{"formula": "FeNb5O14", "sg": "#2", "xc": "DFT (r2SCAN)", "E_form [eV/atom]": -2.71}